Crystal & Symmetry & Theory & g(E$_{F}$) [per eV per atom] \\
\hline
Sr$_{4}$Fe$_{3}$IrSi$_{4}$ & #6 & r²SCAN+rVV10 & 0.41 \\